We ran transition-state theory on r²SCAN+rVV10 on the reaction O-H* + MoCl5 → O-MoCl4* + HCl on methylated amorphous SiO₂ with 2.8 Si-CH₃/nm² and 1.4 OH/nm² (model of SiOCH) (cell footprint 1.45 nm², gas pressure set to 10 Pa) (remark: this method missed its lab check on sticking probabilities; one patch of a glass that a learned potential made; the slab may have a lower form) and found that its Arrhenius activation energy of the reaction from the adsorbed state (250 °C) is 0.51 eV, its log10 of the prefactor of the reaction from the adsorbed state in s⁻¹ (250 °C) is 12.4, its log10 of the rate constant of the reaction from the adsorbed state in s⁻¹ (250 °C) is 7.5, its log10 of the reverse rate constant in s⁻¹ (250 °C) is 7.1 and its log10 of the reaction probability per collision (250 °C) is -3.3.
We ran r²SCAN+rVV10 on the etch step *TiF + *F → TiF2(g) (the Ti is an adatom, and takes F from the terrace) on Ti(0001) with a terrace F coverage of 7.6 nm⁻² (A = 1.19 nm² per surface cell) (remark: not checked against measurements; its electronic state is in doubt; r2SCAN+rVV10's magnetism here may be an artefact; the open-shell product is less sure) and found that its desorption energy of the gaseous product is 3.90 eV and its desorption energy of the gaseous product (from its lowest adsorbed form found) is 4.11 eV.